{"compound": "BaAgScSeS2", "space_group": "Cmcm, #63", "method": "r2SCAN meta-GGA", "Ag 4d PDOS per atom integrated over occupied states": 9.7, "VBM-referenced center of mass of the occupied Ag 4d partial DOS [eV]": -4.17, "Ba 5p PDOS per atom integrated over occupied states": 6.0, "VBM-referenced center of mass of the occupied Ba 5p partial DOS [eV]": -13.03, "Sc 3d PDOS per atom integrated over occupied states": 1.6, "Se 4p PDOS per atom integrated over occupied states": 5.0}